Simulation summary

Cu<sub>6</sub>Rh<sub>2</sub>Ni in P-1 | DFT (r2SCAN) | DOS at E<sub>F</sub> 0.57 per eV per atom
BaSr2MgSe4 in Cmcm | r²SCAN+rVV10 | linear pressure coefficient of E<sub>g</sub> -34.7 meV/GPa | calculated band gap volume deformation potential 1.46 eV | calculated a<sub>V</sub> (lowest direct gap) 1.15 eV | B 42.1 GPa
Mg3Zn3In8 in Immm | DFT (r2SCAN) | DOS at E<sub>F</sub> 0.36 per eV per atom
ZnCdMg<sub>14</sub>O<sub>16</sub> in Pmmm | r²SCAN shifted to the HSE06 gap | zero-frequency electronic refractive index 1.74 | high-frequency relative permittivity 3.03 | index of refraction n for 589 nm light 1.76 | zero-frequency electronic birefringence Δn(0) 0.010 | birefringence (λ = 589 nm) 0.011 | Abbe number (ν<sub>d</sub>) 56
Hf2AuGa2 in P4/mbm | DFT (r2SCAN) | N(E<sub>F</sub>) with SOC 0.25 per eV per atom
SrMgZnSn2 in P4/nmm | DFT (r2SCAN) | ε<sub>1</sub> at 633 nm 12 | imaginary part of the dielectric function at 633 nm 19
Cs<sub>2</sub>FeCrC<sub>6</sub>N<sub>6</sub> in Fm-3m | DFT (r2SCAN) | magnetic moment 0.1 Bohr magnetons per atom
NiY<sub>2</sub>Te in R3m | r²SCAN+rVV10 | ΔH<sub>f</sub> -0.9 eV atom⁻¹
BaPtCl6 in R-3m | hybrid DFT (HSE06) | calculated energy band gap 2.7 eV
CoHoB<sub>5</sub>O<sub>10</sub> in P2<sub>1</sub>/c | r²SCAN+U | valence band edge splitting ΔE<sub>v</sub> between spin channels 0.09 eV | energy separation between the spin-up and spin-down conduction band minima 2.08 eV
Pt<sub>3</sub>Rh<sub>4</sub>Fe<sub>2</sub> in P-1 | DFT (r2SCAN) | per-atom electron population of the occupied Fe(3d) states 6.4 | barycentre of the filled part of the Fe 3d band referenced to the Fermi energy -3.61 eV | per-atom electron population of the occupied Rh(4d) states 8.3 | barycentre of the filled part of the Rh 4d band referenced to the Fermi energy -2.75 eV | per-atom electron population of the occupied Pt(5d) states 8.9 | barycentre of the filled part of the Pt 5d band referenced to the Fermi energy -3.81 eV
β-Se<sub>2</sub>Br<sub>2</sub> | r²SCAN+rVV10 | ⟨V<sub>Bader</sub>⟩(Se) 28.6 Å³ | ⟨V<sub>Bader</sub>⟩(Br) 34.4 Å³
RhPtSn2 in Pmc21 | DFT (r2SCAN) | CIE 1976 lightness 78 | a* coordinate in CIELAB color space 1 | CIELAB b* 3 | C* 3
Ni<sub>2</sub>Mg<sub>3</sub>Si in Fd-3m | DFT (r2SCAN) | ΔH<sub>f</sub> -0.4 eV atom⁻¹
La3FeBi in R3m | r²SCAN+rVV10 | PDOS(E<sub>F</sub>) of lanthanum 5d orbitals per eV per atom of La 0.85 | PDOS(E<sub>F</sub>) of lanthanum 4f orbitals per eV per atom of La 0.098 | PDOS(E<sub>F</sub>) of iron 3d orbitals per eV per atom of Fe 0.50 | PDOS(E<sub>F</sub>) of bismuth 6s orbitals per eV per atom of Bi 0.010 | PDOS(E<sub>F</sub>) of bismuth 6p orbitals per eV per atom of Bi 0.088
Zn<sub>3</sub>CuPt<sub>4</sub>La<sub>2</sub> in P-4m2 | DFT (r2SCAN) | magnitude of the Cu quadrupole coupling constant 0.784 MHz | highest ν<sub>NQR</sub>(Cu) 0.392 MHz